[DFT (LDA)] TiNiGe₂(100) surface [Pmn2₁], 5.8 Å film: electron work function = 4.72 eV
[DFT (PBEsol)] Ag, film with its surfaces parallel to the (111) planes, about 12 Å thick, with Cu for the outermost Ag: electronic DOS in a window of about ±0.2 eV centered on the Fermi energy = 0.309 states/eV per atom
[DFT (PBE)] ordered In₀.₅Ga₀.₅P₀.₅As₀.₅(100) surface [Pmn2₁], 4.1 Å film: ionization potential = 5.34 eV
[DFT (PBE)] ScBN2 [C2/m]: atomic volume = 9.4 Å³/atom
[DFT (PBEsol)] RhPt [R-3m], (11-20) surface, 5.5 Å film: electron work function = 5.18 eV
[PBE+D3] ordered Ga₀.₅Al₀.₅P [P3m1], V(Ga) (q = 0) defect, 36-atom cell: total spin magnetic moment of the cell = 1.072 μ_B, maximum spin magnetic moment on a single atom = 0.145 μ_B
[PBE0@PBE] InAlO₃(100) surface [C2/m], 6.3 Å film: theoretical bandgap energy = 4.93 eV
[r²SCAN+D3(BJ)] HfZr₂Se₆ [R3̄], freestanding sheet, 3 layers: hole conductivity effective mass (directional harmonic mean) = 0.204 m₀
[r²SCAN+D3(BJ)] WReS₄ [C2/m], freestanding sheet, 2 layers: cleaving energy = 0.51 J/m2
[PET-OMAD-S (machine-learned potential)] YCI [C2/m], freestanding sheet, 1 layer (remark: doubtful: it includes the strain energy of another functional's geometry): ΔHf = -0.99 eV per atom
[DFT (r2SCAN)] NbWTe₄ [P6̄m2], Te(Nb) (q = 0) defect, 24-atom cell: electronic DOS in a window of about ±0.4 eV centered on the Fermi energy = 0.376 states/eV per atom
[optB86b-vdW] cubic ZrC(110) surface, 8.3 Å film: electronic DOS in a window of about ±0.2 eV centered on the Fermi energy = 0.455 states/eV per atom
[PET-OMAD-S (machine-learned potential)] ordered W₀.₅Mo₀.₅Si₂ [P4/mmm]: atomic volume = 13.3 Å³/atom
[PBE0] B3 AlSb: theoretical bandgap energy = 2.48 eV [experiment: band gap = 1.6 eV (zincblende, 0 K)]
[DFT (PBE)] TiPdSi₂(100) surface [Pmn2₁], 9.8 Å film (remark: doubtful: it includes the strain energy of another functional's geometry): surface energy σ = 1.02 J/m2
[DFT (PBEsol)] Li₃FeN₂ [C2/c], Li(Fe) (q = 0) defect, 24-atom cell, from the pure elements: E_f = 0.41 eV
[rev-vdW-DF2] ordered W₀.₅Mo₀.₅Se₁.₅Te₀.₅ [P3m1], Br(Te) defect, 1 in 4: unit-cell parameter a = 3.337 Å, lattice constant c = 13.36 Å, avg. dopant–NN distance (3 neighbors) = 2.639 Å, atomic volume change ΔΩ/Ω0 = -0.934 %
[DFT (LDA)] rhombohedral WS₂, freestanding sheet, 1 layer: CBM depth below vacuum = 3.84 eV
[DFT (PBE)] hexagonal PtPb(101̄0) surface, 14.9 Å film: electron work function = 4.05 eV
[DFT (PBE)] MnMoN₂ [P6₃/mmc] (remark: doubtful): spin polarisation near the Fermi level = -12.31 %
[DFT (r2SCAN)] rhombohedral LaOF(0001) surface, 6.7 Å film: surface energy σ = 0.91 J/m2
[DFT (PBE)] ordered Hf₀.₅Ti₀.₅N(010) surface [Pmmn], 6.6 Å film: electronic DOS in a window of about ±0.2 eV centered on the Fermi energy = 0.340 states/eV per atom
[DFT (PBEsol)] MgTaNbO6 [P-421m], (100) surface, 9.5 Å film: ionization potential = 8.01 eV
[PBE+D3(BJ)] Al2TeSe, neutral Se vacancy in a sheet, 36-atom cell: theoretical largest energy gap near the Fermi level = 0.955 eV, theoretical energy gap between occupied and unoccupied states = 0.955 eV